Calculated properties

Calculations on a La–F defect pair ($\mathrm{La_{Hf}}$–$\mathrm{F_{O}}$) in ferroelectric orthorhombic HfO$_{2}$ (charge state -1, total spin 1/2, O site with CN = 3 (avg. O–Hf 2.10 Å), point group ≈ C1) with PBEsol on HSE06 geometries (remark: this charge is never the stable one; the electron may be partly the host's own) yield a summed spin population Σρ(F) of 0.01 electrons, a summed spin population Σρ(Hf) of 0.62 electrons, a summed spin population Σρ(La) of 0.01 electrons and a summed spin population Σρ(O) of 0.37 electrons.
Calculations on a Nb–N defect pair ($\mathrm{Nb_{Zr}}$–$\mathrm{N_{O}}$) in monoclinic ZrO$_{2}$ (charge -1, spin 1/2, on the O site with 4 Zr at a mean 2.21 Å, about C1 symmetry, nucleus: Zr with 7 O at 2.05 to 2.28 Å, 3.43 Å from the atom with the most spin) with DD-PBE0 on HSE06 geometries (remark: not checked against measurements) yield a ⁹¹Zr quadrupole coupling constant C$_{Q}$ of -21.2 MHz.